At the LAK on r2SCAN geometries level, a Ga atom (bonded to 4 O; 2.50 Å from the defect) at interstitial H (charge -1; as a hydroxyl; nearest metals Ga at 2.4 Å, Ga at 2.5 Å, Zn at 2.5 Å, Ga at 2.6 Å and In at 2.7 Å) in amorphous InGaZnO4 (cooled at 3 K/ps) (remark: such values missed their lab check; a learned potential made the glass; metals trap two of the electrons, and in HSE06 such forms are almost never as stable as charge +1; includes a lasting rearrangement of the glass) shows a ⁷¹Ga quadrupolar coupling constant C_Q of -8.2 MHz.